First-principles data

| Compound | Symmetry | Case | Functional | Resistivity ρ at 300 K [μΩ·cm] |
|---|---|---|---|---|
| SnAuSr | #129 | using the SrRhSn cell parameters | PBEsol | 92.7 |
| Ti2Rh6B | Fm-3m | - | r²SCAN | 17.6 |